DFT results

At the HSE06 hybrid DFT level, W_{i} in 2H-MoTe2 (P6_3/mmc, hexagonal) (remark: this charge state isn't settled) shows a nearest-neighbor W-Mo distance (charge state +1) of 2.59 Å, a nearest-neighbor W-Mo distance (charge state 0) of 2.58 Å and a nearest-neighbor W-Mo distance (charge state -2) of 2.58 Å.